compound  method  remark  result
gas-phase reaction BCl2(OH) → BCl2 + OH  a collision-limit estimate on ωB97M(2)//PBE0-D3(BJ)  not checked against measurements  log10 of an upper bound on the high-pressure rate constant in s⁻¹ (200 °C) -50.1; log10 of an upper bound on the high-pressure rate constant in s⁻¹ (300 °C) -38.2; log10 of an upper bound on the high-pressure rate constant in s⁻¹ (400 °C) -29.8
the reaction C6H6* → CHCHCHCHCHCH* on W(110)  harmonic transition-state theory on r2SCAN+rVV10//rev-vdW-DF2  the same calculation in rev-vdW-DF2 missed its lab check on barriers  log10 of the forward rate constant in s⁻¹ (200 °C) 2.8; log10 of the forward rate constant in s⁻¹ (300 °C) 4.6; log10 of the forward rate constant in s⁻¹ (400 °C) 5.8; log10 of the backward rate constant in s⁻¹ (300 °C) -1.8; log10 of the reaction probability per collision from the gas (300 °C) 0.0